Compound & Functional & Remark & Result \\
\hline
R-3m RbHoSe2(10-14) on R-3m RbLuSe2(10-14) & r2SCAN+rVV10 with HSE06 band edges & 4f levels left out & valence band offset ΔE_v (positive if lower in RbLuSe2) -0.0403 eV; conduction band offset ΔE_c (positive if lower in RbLuSe2) -0.131 eV \\
AlPO4(10-10) (P3121)/Fe2O3(01-12) (R-3c) stack, lattice match 2 & r2SCAN+rVV10 with HSE06 band edges & - & valence band offset ΔE_v (positive if lower in Fe2O3) -3.35 eV; conduction band offset ΔE_c (positive if lower in Fe2O3) 1.05 eV \\
F-43m InSb(110) on R-3m RbNdO2(10-14) & r2SCAN+rVV10 with HSE06 band edges & 4f levels left out & valence band offset ΔE_v (positive if lower in RbNdO2) 2.16 eV; conduction band offset ΔE_c (positive if lower in RbNdO2) -2.54 eV \\
MgI2(0001) (P-3m1)/GaAs(111)A (F-43m) stack, lattice match 2 & r2SCAN+rVV10 with HSE06 band edges & - & valence band offset ΔE_v (positive if lower in GaAs) -2.49 eV; conduction band offset ΔE_c (positive if lower in GaAs) 0.338 eV \\
CaSO4(100) (Cmcm)/In2Se3(10-10) (P61) stack & r2SCAN+rVV10 with HSE06 band edges & - & valence band offset ΔE_v (positive if lower in In2Se3) -2.94 eV; conduction band offset ΔE_c (positive if lower in In2Se3) 3.41 eV \\
LiCl(100) (Fm-3m)/BN(110) (F-43m) stack, lattice match 2 & r2SCAN+rVV10 with HSE06 band edges & - & valence band offset ΔE_v (positive if lower in BN) -0.550 eV; conduction band offset ΔE_c (positive if lower in BN) 1.55 eV \\
F-43m BN(100) on Pnma CsPbBr3(010) & r2SCAN+rVV10 with HSE06 band edges & - & valence band offset ΔE_v (positive if lower in CsPbBr3) -0.621 eV; conduction band offset ΔE_c (positive if lower in CsPbBr3) 3.50 eV \\
Si3N4(10-10) (P31c)/K2Se(110) (Fm-3m) stack & r2SCAN+rVV10 with HSE06 band edges & - & valence band offset ΔE_v (positive if lower in K2Se) 0.522 eV; conduction band offset ΔE_c (positive if lower in K2Se) 3.70 eV \\
NaBr(110) (Fm-3m)/RbO(001) (Immm) stack & r2SCAN+rVV10 with HSE06 band edges & - & valence band offset ΔE_v (positive if lower in RbO) -4.09 eV; conduction band offset ΔE_c (positive if lower in RbO) -2.25 eV \\
PbI2(0001) (P63mc) [4H polytype]/K2PdCl4(100) (P4/mmm) stack, lattice match 2 & r2SCAN+rVV10 with HSE06 band edges & - & valence band offset ΔE_v (positive if lower in K2PdCl4) -0.522 eV; conduction band offset ΔE_c (positive if lower in K2PdCl4) -1.37 eV \\